DFT results

When Ru3Ni2Cu (#156) is calculated with r2SCAN meta-GGA (remark: doubtful), the density is 10.76 g/cm³.

We ran HSE06 hybrid DFT on Mn5B2 (#15) (+3% uniaxial strain along [010]) and found that its calculated band gap is 0.00 eV.